First-principles data

- trigonal MgYCBr (P-3m1), temperature: 300, bands: hse06, carriers: electrons, doping: 19: strained cells' stresses (r2SCAN+rVV10) input longitudinal modulus for the AMSET calculation 85 GPa
- ZnBe2S3 (Imm2), temperature: 300, bands: hse06, carriers: holes, doping: 19: strained cells' stresses (r2SCAN) input longitudinal modulus for the AMSET calculation 164 GPa
- rhombohedral Al₂MgSe₄ (R-3m): strained cells' stresses (r2SCAN+rVV10) input longitudinal modulus for the AMSET calculation 64 GPa
- orthorhombic BiAuCs₂ (Cmcm), temperature: 600, carriers: electrons, doping: 19: strained cells' stresses (r2SCAN+rVV10) input longitudinal modulus for the AMSET calculation 20 GPa